First-principles data

Compound  Space group  Case  Theory  Remark  Result
Ba2PtSi2O7 (001)  No. 113  -  band alignment in G0W0 (on r2SCAN's bands)  the crystal distorts in a learned potential  ionisation energy of the most stable surface (G₀W₀) 4.09 eV; EA (G0W0, most stable surface) -0.26 eV
L21 Co2VGa  -  -  r2SCAN, from the Fermi surface  -  mean plasma energy ħω_p 2.81 eV
Pd5Se2  C2/c  -  DFT (r2SCAN)  -  volume 16 A^3/atom
W9FeAl  R3m  -  DFT (r2SCAN)  -  volume 15 A^3/atom
Rh5Bi8  No. 2  -  r2SCAN+rVV10  -  volume 24 A^3/atom
Sc2Fe3Co  R-3m  -  DFT (r2SCAN)  -  G 76 GPa; Young's modulus (Y) 190 GPa
Pt3GaSi5  Imm2  (051) surface  DFT (r2SCAN)  -  specific surface energy 1.1 J m-2
cadmium cyanamide (01-12)  No. 166  -  band alignment in G0W0 (on r2SCAN's bands)  -  ionisation energy of the most stable surface (G₀W₀) 6.36 eV; EA (G0W0) 2.14 eV
Sr5Bi2O2  No. 55  -  DFT (r2SCAN)  -  mass density 5.69 g cm⁻³; E_hull (compound itself excluded from the hull) 36 meV per atom; cohesive energy per atom 4.09 eV/atom
CoInGa2(BO3)4  No. 148  -  DFT (r2SCAN)  -  E_form -2.2 eV/atom
Pb2Hf2Ge11O30  No. 162  -  hybrid DFT (HSE06)  -  calculated band-gap energy (incl. SOC) 2.58 eV
Pt4Ge  No. 65  -  DFT (r2SCAN)  -  bulk modulus 221 GPa
NbPdTe5  No. 63  -  r2SCAN+rVV10  -  mass density 7.09 g cm⁻³; E_hull (compound itself excluded from the hull) -11 meV per atom; cohesive energy per atom 3.81 eV/atom; density of states at the Fermi energy 0.25 per eV per atom
LiCa2ICl4  No. 2  -  r2SCAN+rVV10  -  calculated band gap 5.4 eV
Sr2AuO3  C2/m  -  DFT (r2SCAN)  -  G 37 GPa; Young's modulus (Y) 98 GPa
Rb2PtSe2  Immm  -  r2SCAN+rVV10  -  mass density 6.04 g cm⁻³; E_hull (compound itself excluded from the hull) -93 meV per atom; cohesive energy per atom 3.68 eV/atom
Be4Ga4SbAs3Te4 (110)  No. 17  -  r2SCAN+rVV10  -  valence band maximum below the vacuum level 5.2 eV
Al3PSe3  No. 25  -  hybrid DFT (HSE06)  -  calculated smallest direct gap 2.04 eV
Ti5Os8Sn3  Pm-3m  (210) surface  r2SCAN+rVV10  -  specific surface energy 3.2 J m-2
Ra2ZnTeO6  Fm-3m  -  HSEsol  -  volume 14 A^3/atom
Y3Pt  No. 62  -  DFT (r2SCAN)  -  mass density 6.83 g cm⁻³; cohesive energy per atom 5.27 eV/atom; density of states at the Fermi energy 0.981 per eV per atom
NdSbTe  No. 129  -  r2SCAN+rVV10  -  mass density 7.34 g cm⁻³; E_hull (compound itself excluded from the hull) -109 meV per atom; density of states at the Fermi energy 0.18 per eV per atom
NbGaGe (010)  No. 63  -  DFT (r2SCAN)  -  adsorption energy of intact H2 (r²SCAN) -0.21 eV
RbCu2TaTe4  Ama2  -  hybrid DFT (HSE06)  -  calculated band gap 1.8 eV